At the r2SCAN with HSE06 band edges level, F on O's site in AgI3O8 [Pnc2] (site 4c at 0.08 0.25 0.41) shows a transition level above valence band (+1/-1) of 1.91 eV and a transition level below conduction band (+1/-1) of 1.82 eV. According to r2SCAN with HSE06 band edges, the F(O) defect in hexagonal scandium oxysulphide [P63/mmc] (in the growth that favours it most) (remark: further charges may be stable) has a formation energy with Fermi level at valence band top (charge +1) of -1.99 eV.